| compound | method | bulk elastic modulus [GPa] |
|---|---|---|
| half-Heusler HfCoSb | PBE+D3 | 152 |